DFT results

At the r2SCAN+rVV10 level, Nb_W–H_ad complex in free-standing monolayer 2H-WSe$_2$ (remark: the same atoms are lower as another defect; not checked against measurements) shows a binding energy (positive if they attract) (between neutral defects) of 1.41 eV.

According to HSE06 hybrid DFT, Cr_Mo–H_ad complex in free-standing monolayer 2H-MoS$_2$ (remark: not checked against measurements) has a binding energy (positive if they attract) (between neutral defects) of 1.11 eV.